Simulation summary

When kappa-Fe3AlC (Pm-3m) (-2.25% biaxial strain in the (110) plane, other dimensions held) is calculated with DFT-r2SCAN, the magnetic moment per atom is 0.82 Bohr magnetons per atom.
We ran DFT (LDA) on TaTiO₄ (P-42₁m, No. 113) (-2.25% (001) biaxial strain, out-of-plane dimension fixed) and found that its magnetic moment per atom is 0.14 Bohr magnetons per atom.
When NiCo3 (Pm-3m) is calculated with DFT-r2SCAN, the magnetic moment per atom is 1.56 Bohr magnetons per atom.
We ran DFT (LDA) on GaAlMn₆C₂ (Fm-3m, No. 225) (ferromagnetic) and found that its magnetic moment per atom is 0.91 Bohr magnetons per atom.